crystal & symmetry & method & remark & calculated binding energy of the exciton that the optical gap counts [eV] \\
\hline
rhombohedral LaNb$_3$O$_6$ & #155 & the Wannier-Mott model (on r2SCAN's masses and permittivity) & by the Wannier-Mott model & 0.11 \\
triclinic Sr$_3$Ga$_4$O$_9$ & #2 & the Wannier-Mott model (on r2SCAN's masses and permittivity) & by the Wannier-Mott model & 0.50 \\
rhombohedral LuInN$_2$ & #166 & the Wannier-Mott model (on r2SCAN's masses and permittivity) & - & 0.03 \\
CsNa2Pb2Cl7 & P4/mmm & the Wannier-Mott model (on r2SCAN's masses and permittivity) & by the Wannier-Mott model & 0.14 \\
tetragonal Th$_2$O$_3$Se & #129 & the Wannier-Mott model (on r2SCAN's masses and permittivity) & by the Wannier-Mott model & 0.10 \\
LT-magnesium nickel hydride & - & the Wannier-Mott model (on r2SCAN's masses and permittivity) & by the Wannier-Mott model & 0.12 \\
trigonal MgGaSe$_2$Br & #156 & the Wannier-Mott model (on r2SCAN's masses and permittivity) & - & 0.08 \\
tetragonal Th$_3$O$_4$S$_2$ & #129 & the Wannier-Mott model (on r2SCAN's masses and permittivity) & by the Wannier-Mott model & 0.11 \\
La3Cu3Sb4 & I-43d & the Wannier-Mott model (on r2SCAN's masses and permittivity) & - & 0.01 \\
orthorhombic InSnBr$_3$ & #63 & the Wannier-Mott model (on r2SCAN's masses and permittivity) & - & 0.09 \\
Ga5Al7O18 & P1 & the Wannier-Mott model (on r2SCAN's masses and permittivity) & by the Wannier-Mott model & 0.38 \\
orthorhombic ordered Ga$_2$Se$_{0.5}$S$_{2.5}$ & #25 & the Wannier-Mott model (on r2SCAN's masses and permittivity) & by the Wannier-Mott model & 0.07 \\
orthorhombic NaIn$_4$Br$_5$ & #71 & the Wannier-Mott model (on r2SCAN's masses and permittivity) & by the Wannier-Mott model & 0.06 \\
Na4HgAs2 & R-3m & the Wannier-Mott model (on r2SCAN's masses and permittivity) & by the Wannier-Mott model & 0.08 \\